Within rVV10, In$_4$Mo$_2$Sc (I4/mmm) (remark: doubtful: it includes the strain energy of another functional's geometry) is found to have a formation energy of 0.16 eV/atom.
AlAuSe$_2$ (I-42d) was studied in PET-OMAD-S (machine-learned potential), where its formation energy equals -0.42 eV/atom.
Co$_4$Sb$_4$Te$_3$S (P1) was studied in GGA-PBEsol, where its formation energy equals -0.29 eV/atom.
Al$_2$Co$_2$Ti (R3m) was studied in r²SCAN (remark: doubtful: it includes the strain energy of another functional's geometry), where its formation energy equals -0.11 eV/atom.
Within SOGGA, V6Cu3Ag (Amm2) (remark: doubtful: it includes the strain energy of another functional's geometry) is found to have a formation energy of 0.08 eV/atom.
GaAl$_3$Sr$_6$As$_8$ (P1) was studied in r²SCAN, where its formation energy equals -1.15 eV/atom.
Pd$_4$MnTiHf$_6$ (I4mm) was studied in GGA-PBEsol (remark: not the ground state), where its formation energy equals -0.41 eV/atom.
Ag4Cd2SiGeS8 (Pm) was studied in rSCAN (remark: doubtful: it includes the strain energy of another functional's geometry), where its formation energy equals -0.52 eV/atom.
Ag3CuZn12 (P4/mmm) was studied in PET-OMat-S (machine-learned potential), where its formation energy equals -0.02 eV/atom.
Within r²SCAN, MgGa2SnAs4 (I-42m) is found to have a formation energy of -0.42 eV/atom.
BiLa$_2$Mg$_2$SbO (Cmcm) was studied in TM (remark: doubtful: it includes the strain energy of another functional's geometry), where its formation energy equals -1.37 eV/atom.
Within r²SCAN, H-type lanthanum disilicate (P-1) is found to have a formation energy of -3.49 eV/atom.
L21 AlCo$_2$Ta was studied in SevenNet-l3i5 (machine-learned potential), where its formation energy equals -0.50 eV/atom.
Ga$_2$AgPd$_8$ (C2/m) was studied in r2SCAN-L (remark: doubtful: it includes the strain energy of another functional's geometry), where its formation energy equals -0.34 eV/atom.
Within MS0, HfTi3Ru2 (Amm2) (remark: doubtful: it includes the strain energy of another functional's geometry) is found to have a formation energy of -0.55 eV/atom.
TiTa$_2$HfSi$_2$ (Pmc2$_1$) was studied in r²SCAN, where its formation energy equals -0.69 eV/atom.